Computed values

crystal  space group  theory  remark  energy of mixing from CsMg2Hg2As3 and RbMg2Hg2As3 in the Pmmm structure [meV/atom]
Hg₄Mg₄RbCsAs₆  Fmmm, No. 69  r2SCANh  doubtful: it includes the strain energy of another functional's geometry  0.902